Calculated properties

At the SevenNet-l3i5 (machine-learned potential) level, FeMn₂O₃ (#164) shows an elastic constant C44 of 27.63 GPa, a Poisson's ratio (Hill average) of 0.412, a longitudinal speed of sound in a polycrystal of 6.594 km/s, a transverse speed of sound in a polycrystal of 2.547 km/s and an elastic Debye temperature of 382.4 K.